Simulation summary

Formula	Case	Functional	Remark	Quadrupole coupling C_Q of ¹¹⁵In [MHz]
low-density amorphous InGaZnO4 (5.53 g/cm³)	In atom (bonded to 5 O at 2.07 to 2.49 Å), pristine, quenched model 7	r2SCAN with semicore states	such values missed their lab check, which had only other elements; a learned potential made the glass	154